DFT results

gaseous ZnH(NiPr2)⁺ (doublet, cation of: (diisopropylamido)hydridozinc) was studied in ωB97X-D3(BJ), where its Zn–H distance (center to ligand) equals 1.510 Å, its distance between the zinc and nitrogen atoms equals 1.936 Å and its H–Zn–N interatomic angle equals 180 degrees.